Calculations on a freestanding sheet of BiSbSeTe2 (P2/m, no. 10) (1L) with r2SCAN+D3(BJ) yield an IP of 5.29 eV.